With r2SCAN, we obtain for orthorhombic ScBaF<sub>5</sub> (Immm) a splitting of the top two valence bands of 0.00 eV.